Calculated properties

We ran PBEsol on Ba2NiP(11-20) surface (#160) (4.1 Å film) and found that its DOS near E_F (about ±0.2 eV) is 0.718 states/eV per atom.
When Ge(Ga) (site 1 of 2) in BaGa4O7 (#31) (6.25% Ge) is calculated with HSE06, the computed largest energy gap near the Fermi level is 4.181 eV and the computed energy gap between occupied and unoccupied states is 0.000 eV.
We ran PBEsol on MgLa4Cu (P4/mmm) and found that its DOS near E_F (about ±0.2 eV) is 1.303 states/eV per atom.
We ran PET-OMat-S (machine-learned potential) on Bi substituting for S in orthorhombic AgCNS (Pnnm) (1 in 8) and found that its energy of substitution is 2.0 eV.
We ran HSE06 on SrIn2SnO6 (#146) and found that its computed largest energy gap near the Fermi level is 3.013 eV and its computed energy gap between occupied and unoccupied states is 3.013 eV.
We ran HSE06 on neutral Ge(i) in Nb5Ge3 (#193) (32-atom cell) and found that its DOS near E_F (about ±0.4 eV) is 0.447 states/eV per atom.
When NiAgAl3(11-20) surface (#160) (4.2 Å film) is calculated with HSE06 (remark: doubtful: it includes the strain energy of another functional's geometry), the E_surf is 1.2 J/m2.
When HfN(10-10) surface (#194) (13.5 Å film) is calculated with PBEsol, the DOS near E_F (about ±0.2 eV) is 0.339 states/eV per atom.
We ran r2SCAN on Ca4AgCuN2(110) surface (#38) (5.7 Å film) and found that its E_surf is 1.0 J/m2.
We ran rMS-RPBEl on MnP-type WP(010) surface (#62) (9.7 Å film) (remark: doubtful: it includes the strain energy of another functional's geometry) and found that its E_surf is 2.1 J/m2.
We ran r²SCAN+D4 on the (100) surface of AgInS2 (Pmn21) (10.3 Å film) and found that its ionisation energy is 5.7 eV.
When a neutral Pt vacancy (site 2 of 4) in Pt9Pd2Au (P4/mmm) (24-atom cell) is calculated with LDA, the DOS near E_F (about ±0.4 eV) is 1.414 states/eV per atom.